First-principles data

When BaAl2TiO6 [R-3] is calculated with r²SCAN (remark: doubtful), the hole effective mass m_h* harmonically averaged over directions is 2.065 m_e. When scotlandite (lead sulfite) (under +2.4% shear between [010] and [100]) is calculated with PBEsol, the hole effective mass m_h* harmonically averaged over directions is 2.644 m_e, the energy relative to the unstrained structure is 0.644 meV per atom and the shear component of the stress tensor is 0.588 GPa. When Hg3Mg5S7Se [P3m1] (under biaxial strain of +2% in the (0001) plane) is calculated with PBEsol, the hole effective mass m_h* harmonically averaged over directions is 0.318 m_e, the energy relative to the unstrained structure is 5.315 meV per atom and the mean in-plane stress (negative in compression) is 1.788 GPa. We ran rVV10 on C3H3BrN2O3 [P21/m] (remark: doubtful) and found that its hole effective mass m_h* harmonically averaged over directions is 2.890 m_e.